DFT-r2SCAN gives an ordered alloy formed by replacing 1 out of every 8 Al atoms with Sn in AlN (space group P63mc, no. 186) (wurtzite-derived Al7SnN8 supercell, neutral, Cm, under [0001] uniaxial tension, remaining stresses fully relaxed) (remark: the cell distorts with no load, and only one orientation of that was followed) a magnetic moment (per 16-atom cell, at 11.2% tensile strain) of 0.91 μB, a magnetic moment (per 16-atom cell, at 11.9% tensile strain) of 0.91 μB and a magnetic moment (per 16-atom cell, at 12.5% tensile strain) of 0.92 μB.